Simulation summary

r2SCAN+rVV10 gives a substitutional Sn impurity at the S site in ordered GeSe0.75S0.25 (P-1, No. 2) (atomically ordered alloy) a shortest Sn–Ge separation, defect charge +4 of 2.71 Å, a distance of the Sn atom from the lattice site, charge +4 of 1.74 Å, a shortest Sn–Ge separation, defect charge +2 of 2.67 Å, a distance of the Sn atom from the lattice site, charge +2 of 0.64 Å, a shortest Sn–Ge separation, defect charge 0 of 2.68 Å and a distance of the Sn atom from the lattice site, charge 0 of 0.15 Å.